DFT results

formula & space group & system & method & remark & conduction-band effective mass [m_e] \\
\hline
In$_{2}$CN$_{2}$O$_{2}$ & P6$_{3}$/mmc, no. 194 & - & BLYP & - & 0.43 \\
wurtz-stannite GaCd$_{2}$AgS$_{4}$ & - & uniaxially strained by -3.6% along [001], zero transverse strain & r2SCAN meta-GGA & - & 0.17 \\
C$_{5}$H$_{5}$NO$_{3}$S & P2$_{1}$/c, no. 14 & - & r2SCAN+D3(BJ) & - & 2.18 \\
In$_{2}$Zn$_{5}$O$_{8}$ & I$\bar{4}$m2, no. 119 & - & r2SCAN meta-GGA & - & 0.16 \\
Cu$_{2}$BiYTe$_{4}$ & P2/m, no. 10 & - & DFT (PBEsol) & doubtful & 0.50 \\
C$_{6}$H$_{6}$N$_{2}$O$_{4}$S & Cc, no. 9 & applied [001]–[010] shear of +0.75% & r2SCAN+D3(BJ) & doubtful & 5.44 \\
C$_{4}$H$_{12}$Cl$_{2}$PtS$_{2}$ & P2$_{1}$/c, no. 14 & under an applied pressure of 0.5 GPa & vdW-DF-C09 & - & 1.39 \\
NbTaN$_{2}$ & Imm2, no. 44 & (001) in-plane biaxial strain of -3% & vdW-DF2 & doubtful: the gap is so narrow that the bands may be inverted & 0.44 \\